DFT (r2SCAN) predicts that rhombohedral lithium ytterbium sulfide (R-3m, No. 166) has an ytterbium 5d occupation number per atom of 2.0, an ytterbium 4f occupation number per atom of 13.2, a normalized first moment of the occupied Yb 4f projected density of states about E_F of -1.70 eV, a sulfur 3p occupation number per atom of 4.8 and a normalized first moment of the occupied S 3p projected density of states about E_F of -1.91 eV.

DFT (r2SCAN) predicts that rhombohedral Sc2GeS (R-3m, No. 166) has a sulfur 3p occupation number per atom of 4.8 and a normalized first moment of the occupied S 3p projected density of states about E_F of -4.71 eV.

DFT (r2SCAN) predicts that MnPt9Zn2 (P4/mmm) has a manganese 3d occupation number per atom of 5.5, a normalized first moment of the occupied Mn 3d projected density of states about E_F of -2.90 eV, a platinum 5d occupation number per atom of 9.0, a normalized first moment of the occupied Pt 5d projected density of states about E_F of -3.41 eV, a zinc 3d occupation number per atom of 10 and a normalized first moment of the occupied Zn 3d projected density of states about E_F of -7.15 eV.

DFT (r2SCAN) predicts that orthorhombic Ta6CrFe5 (Cmmm, No. 65) has a tantalum 5d occupation number per atom of 4.0, a normalized first moment of the occupied Ta 5d projected density of states about E_F of -2.75 eV, a chromium 3d occupation number per atom of 5.3, a normalized first moment of the occupied Cr 3d projected density of states about E_F of -1.62 eV, an iron 3d occupation number per atom of 6.9 and a normalized first moment of the occupied Fe 3d projected density of states about E_F of -2.14 eV.

DFT (r2SCAN) gives monoclinic Y2MnSn2 (C2/m, No. 12) a tin 5p occupation number per atom of 3.2 and a normalized first moment of the occupied Sn 5p projected density of states about E_F of -2.72 eV.

DFT (r2SCAN) gives tetragonal MnPt5Sb (P4/mmm, No. 123) a manganese 3d occupation number per atom of 5.4, a normalized first moment of the occupied Mn 3d projected density of states about E_F of -2.85 eV, a platinum 5d occupation number per atom of 9.1, a normalized first moment of the occupied Pt 5d projected density of states about E_F of -3.29 eV, an antimony 5s occupation number per atom of 1.6 and a normalized first moment of the occupied Sb 5s projected density of states about E_F of -10.48 eV.

DFT (r2SCAN) predicts that TaCo2Ru (P4/mmm) has a tantalum 5d occupation number per atom of 4.0, a normalized first moment of the occupied Ta 5d projected density of states about E_F of -3.15 eV, a cobalt 3d occupation number per atom of 7.7, a normalized first moment of the occupied Co 3d projected density of states about E_F of -2.52 eV, a ruthenium 4d occupation number per atom of 7.4 and a normalized first moment of the occupied Ru 4d projected density of states about E_F of -2.95 eV.

DFT (r2SCAN) gives monoclinic Gd2O3 (C2/m) a gadolinium 5d occupation number per atom of 1.2, an occupied Gd 5d band centre relative to the VBM of -2.20 eV, a gadolinium 4f occupation number per atom of 7.1, an occupied Gd 4f band centre relative to the VBM of -2.10 eV, an oxygen 2p occupation number per atom of 4.9 and an occupied O 2p band centre relative to the VBM of -1.64 eV.

r2SCAN+rVV10 predicts that C7H4CdN4O3 (P21/c) has a nitrogen 2p occupation number per atom of 3.6, an occupied N 2p band centre relative to the VBM of -4.59 eV, a hydrogen 1s occupation number per atom of 0.7 and an occupied H 1s band centre relative to the VBM of -6.18 eV.

r2SCAN+rVV10 predicts that triclinic TlAuCl5 (P-1, No. 2) has a thallium 6s occupation number per atom of 1.5, an occupied Tl 6s band centre relative to the VBM of -3.88 eV, a thallium 6p occupation number per atom of 1.0, a gold 5d occupation number per atom of 9.0, an occupied Au 5d band centre relative to the VBM of -3.81 eV and a chlorine 3p occupation number per atom of 5.3.

DFT (r2SCAN) gives tetragonal La2Ni4AgP3 (P-4m2, No. 115) a lanthanum 5d occupation number per atom of 2.4, a normalized first moment of the occupied La 5d projected density of states about E_F of -3.14 eV, a lanthanum 4f occupation number per atom of 0.2, a normalized first moment of the occupied La 4f projected density of states about E_F of -2.11 eV, a nickel 3d occupation number per atom of 8.9 and a normalized first moment of the occupied Ni 3d projected density of states about E_F of -1.91 eV.

r2SCAN+rVV10 predicts that monoclinic La12Co5Rh (C2/m, No. 12) has a rhodium 4d occupation number per atom of 8.3 and a normalized first moment of the occupied Rh 4d projected density of states about E_F of -2.92 eV.